Calculated properties

Ta2Cr3Si (R-3m) by r²SCAN -> interband ε2 at 3 eV 19, interband ε2 at 5 eV 12